Calculated properties

Crystal  Case  Functional  Remark  Result
unpassivated Ta(110) surface  reaction Cl* + AlMe2* → AlMe2Cl (ligand's removal by a reducing agent's fragment; following AlMe2Cl → AlMe2* + Cl*; the grafted Al is bonded to four Ta of the surface), 1.23 nm² simulation cell  RPBE//r2SCAN+rVV10  not checked against measurements; no saddle was found; the starting surface has a lower form  activation energy 1.76 eV
α-cristobalite SiO2(101) with 4.9 single silanols per nm²  etch step (*O)HfF3 + HF(g) + H2O(g) → *OH + HfF4(g) + H2O(g) (HF breaking the last Hf-O back bond, with H2O as the proton's relay; once the site has reacted with 2 HF; Hf in place of the reacting Si atom; the site also has a dative bond to *OH), 1.63 nm² cell  HSE06-D3(BJ)//r2SCAN+rVV10  r2SCAN+rVV10 missed its lab check on barriers; a barrierless path may exist; a higher saddle may lie on the way; the reference surface relaxed to a lower form; the saddle covers only a later part of the step  activation energy E_a with respect to the adsorbed reactant state 0.64 eV
Ge(111), with one H on each top Ge atom  etch step (*Ge)2GeF2 + HCl(g) → (*Ge)GeClF2 + *GeH (HCl breaking the Ge-Ge back bond; once the site has reacted with 1 HF), 1.25 nm² cell  rev-vdW-DF2//r2SCAN+rVV10  r2SCAN+rVV10 missed its lab check on barriers  activation energy E_a with respect to the adsorbed reactant state 1.54 eV; energy of the transition state with respect to the infinitely separated reactants 1.23 eV; E_a,rev 1.35 eV
HfF4 (100) surface  ligand transfer F* + BCl3 → Cl* + BFCl2, which hands Cl to a top Hf atom (originally bonded to 6 F; already with 2 Cl in place of as many F), in-plane supercell area: 1.52 nm2  rev-vdW-DF2//r2SCAN+rVV10  r2SCAN+rVV10 missed its lab check on barriers; other bonds change too  energy barrier from the adsorbed state 0.73 eV; E_TS − E_separated reactants 0.49 eV; reverse activation energy from the adsorbed products 0.65 eV; overall barrier including desorption (largest rise from any state to a later one) 0.73 eV
Si(100)-(2×1), with one H on each dimer atom  reaction Si-H* + La(iPrCp)3 → Si-La(iPrCp)2* + iPrCpH (ligand exchange on a hydrogen-ended surface), 1.18 nm² cell  HSE06-D3(BJ)//r2SCAN+rVV10  not checked against measurements; crowded by its periodic images  reaction barrier with respect to the adsorbed initial state 1.20 eV; barrier height measured from the separated reactants 0.02 eV; reverse activation energy relative to the adsorbed products 0.17 eV
4H-SiC(000-1), with one H on each top C atom  etch step (*Si)3CH + NF2(g) → (*Si)3C• + NHF2(g) (NF2• taking H), 0.98 nm² cell  HSE06-D3(BJ)//r2SCAN+rVV10  this method missed its lab check on barriers; its electronic state is in doubt; on the hexagonally stacked one of this polytype's two terraces; semilocal DFT tends to lower or remove radicals' barriers  activation energy E_a with respect to the adsorbed reactant state 0.89 eV; overall energy barrier (largest increase from any state to a subsequent one, including desorption) 1.27 eV
Si0.5Ge0.5(100)-(2×1), with one H on each dimer atom  etch step (*Ge)(*Si)(*SiH)GeH + H2O(g) → (*Ge)(*Si)GeH(OH) + *SiH2 (H2O breaking the Ge-Si dimer bond), at the Ge that starts bonded to H at 1.54, Si at 2.40, Si at 2.46 and Ge at 2.44 Å, whose 2.46 Å bond breaks, 1.22 nm² cell  HSE06-D3(BJ)//r2SCAN+rVV10 with a ωB97M-V cluster correction  r2SCAN+rVV10 missed its lab check on barriers; one random arrangement of the alloy  activation energy E_a with respect to the adsorbed reactant state 1.63 eV; energy of the transition state with respect to the infinitely separated reactants 1.41 eV; E_a,rev 1.50 eV; effective barrier (largest energy rise from an earlier to a later state along the pathway) 1.63 eV
unpassivated Pd(111) surface  reaction H2 → H* + H* (dissociative adsorption), 1.05 nm² simulation cell  rev-vdW-DF2//r2SCAN+rVV10  r2SCAN+rVV10 missed its lab check on barriers; its electronic state is in doubt  energy barrier measured from the adsorbed state 0.03 eV; E_TS − E(separated reactants) -0.20 eV; E_a,rev 0.86 eV; overall reaction barrier, maximum energy rise from any state to a subsequent state 0.03 eV
otherwise adsorbate-free AlN(10-10)  reaction Al(CH3)2* + H* → AlCH3* + CH4(g) (elimination from an adsorbed fragment; the group's CH3 leaves with the other site's H) at two bonded surface atoms (Al-H and N-Al(CH3)2), computational cell spanning 1.23 nm^2  HSE06-D3(BJ)//r2SCAN+rVV10  not checked against measurements; a higher saddle may lie on the way; the forward barrier counts from a state in which a bond has already changed; the saddle covers only a later part of the step; the surface rearranged as it relaxed  E_TS − E_IS (activation barrier from the start of the path) 2.21 eV
slab of GaN(10-10) with one OH adsorbed at each top-layer Ga site and one H at each top-layer N site  etch step *NH + HF(g) → F (on 1 Ga) + *NH-H (HF splitting its H-F bond), lateral cell size: 0.99 nm²  r2SCAN+rVV10  not checked against measurements  activation energy E_a with respect to the adsorbed reactant state 1.79 eV; energy of the transition state with respect to the infinitely separated reactants 0.92 eV; E_a,rev 0.28 eV
β-Si3N4(0001) (F: 6.0 nm⁻², NH: 6.0 nm⁻²)  etch step (*N)2SiF2 + CF4(g) → (*N)SiF3 + *N(CF3) (CF4 breaking the Si-N back bond; once the site has reacted with 1 HF; the site also has a dative bond to *NH2), lateral cell size: 1.50 nm²  rev-vdW-DF2//r2SCAN+rVV10  r2SCAN+rVV10 missed its lab check on barriers  activation energy E_a with respect to the adsorbed reactant state 3.04 eV; energy of the transition state with respect to the infinitely separated reactants 2.88 eV; E_a,rev 2.61 eV; effective barrier (largest energy rise from an earlier to a later state along the pathway) 3.04 eV
a-InGaZnO4 surface, OH coverage 6.9 nm⁻²  reaction O-H* + O-GaMe2* → (O)2GaMe* + CH4 (later ligand exchange; following O-H* + GaMe3 → O-GaMe2* + CH4; the grafted Ga is bonded to two O of the surface), 1.16 nm² simulation cell  HSE06-D3(BJ)//r2SCAN+rVV10  r2SCAN+rVV10 missed its lab check on barriers; one patch of a glass that a learned potential made; other bonds change too; the ligand first passes to the surface, so it's no direct exchange  activation energy (largest minimum-to-saddle rise) 1.46 eV; E_rev‡, largest minimum-to-saddle rise 1.04 eV
clean InAs(110)  reaction As(CH3)3(g) → As(CH3)2* + CH3* (dissociative adsorption; As(CH3)2 goes to the As atom and CH3 to the In atom) at two bonded surface atoms (bare In and bare As), 1.57 nm² cell  HSE06-D3(BJ)//r2SCAN+rVV10  r2SCAN+rVV10 missed its lab check on barriers; a lower path may exist  energy barrier measured from the adsorbed state 2.71 eV; E_TS − E(separated reactants) 1.40 eV; E_a,rev 2.49 eV
clean GaAs(111)A-2×2  reaction PH3(g) → PH2* + H* (dissociative adsorption; PH2 goes to the Ga atom and H to the As atom) at two bonded surface atoms (bare Ga and bare As), 1.66 nm² cell  RPBE//r2SCAN+rVV10  r2SCAN+rVV10 missed its lab check on barriers  energy barrier measured from the adsorbed state 1.24 eV; E_TS − E(separated reactants) 1.20 eV; E_a,rev 1.00 eV
TiO2 (anatase, clean (101) surface)  reaction MoO2Cl2 → MoO2Cl* + Cl* (dissociative adsorption), 1.16 nm² simulation cell  HSE06-D3(BJ)//r2SCAN+rVV10  r2SCAN+rVV10 missed its lab check on barriers; a lower path may exist  energy barrier measured from the adsorbed state 0.24 eV; overall reaction barrier, maximum energy rise from any state to a subsequent state 0.24 eV
fivefold site of GaF3(01-12)  ligand transfer F* + SiCl4 → Cl* + SiFCl3, which hands Cl to a top Ga atom (originally bonded to 5 F; already with 2 Cl in place of as many F), in-plane supercell area: 2.01 nm2  r2SCAN+rVV10  this method missed its lab check on barriers; a higher saddle may lie on the way; other bonds change too  forward activation barrier from an intermediate state 0.59 eV; E_TS − E_separated reactants -0.18 eV; reverse activation energy from the adsorbed products 0.83 eV; overall barrier including desorption (largest rise from any state to a later one) 0.59 eV